Simulation summary

When MnIr2Al3 (P4/mmm) is calculated with HSE06 (remark: doubtful: it relaxed to a cell whose proportions differ from the given one's by over 8%), the bulk modulus B is 145 GPa. We ran PET-MAD-S 1.6 (machine-learned potential) on In2Al5Sb7 (R3m) and found that its bulk modulus B is 48 GPa. When Mo2Co3Cu (R-3m) is calculated with PBEsol, the bulk modulus B is 258 GPa. We ran PBEsol on PdCoIn2 (Fm-3m) and found that its bulk modulus B is 137 GPa. We ran PET-OMAD-S (machine-learned potential) on RhNi (P4/mmm) and found that its bulk modulus B is 257 GPa. We ran HSEsol on Ti2Rh2BiAs (P-4m2) and found that its bulk modulus B is 171 GPa. When Pd3Sn4 (C2/m) is calculated with MACE-MPA-0 (machine-learned potential), the bulk modulus B is 85 GPa. When Sr2AuSb (Amm2) is calculated with GAM (remark: doubtful: it relaxed to a cell whose proportions differ from the given one's by over 8%), the bulk modulus B is 28 GPa. When PbRhF6 (R-3) is calculated with SevenNet-l3i5 (machine-learned potential), the bulk modulus B is 18 GPa. When ordered ZnS0.25Se0.5Te0.25 (Amm2) is calculated with PET-OMat-S+D3(BJ) (machine-learned potential), the bulk modulus B is 60 GPa. When Ti5Fe (P4/mmm) is calculated with HSE06, the bulk modulus B is 138 GPa. When CaTiCu2 (P4/mmm) is calculated with MACE-MPA-0 (machine-learned potential), the bulk modulus B is 66 GPa.